formula & functional & volume [Å³/atom] \\
\hline
half-Heusler VFeSb & BLYP & 16.8 \\